Calculated properties

1. NaCuO (I4/mmm): DFT (r2SCAN) quadrupole coupling size (Cu) 46.5 MHz, highest NQR line (Cu) 23.3 MHz, field gradient Vzz (O) -5.50 ×10²¹ V/m², field gradient's asymmetry (O) 0.18, quadrupole coupling size (O) 3.41 MHz, highest NQR line (O) 1.02 MHz
2. calcium bismuth scandium oxide (CaBiSc<sub>2</sub>O<sub>6</sub>) (R3, no. 146): DFT (r2SCAN) quadrupole coupling size (Bi) 51.0 MHz, highest NQR line (Bi) 8.50 MHz